- Sr4BaTe5 (I4/mmm): r²SCAN hole eff. mass (directional harmonic avg.) 0.395 mₑ